[r2SCAN] Ag1 N1 Sc3 in I4/mcm, neutral nitrogen monovacancy: change of the net moment by a vacancy = 0.00 μB
[r2SCAN] scheelite-type BaMoO4, neutral oxygen monovacancy: change of the net moment by a vacancy = 0.00 μB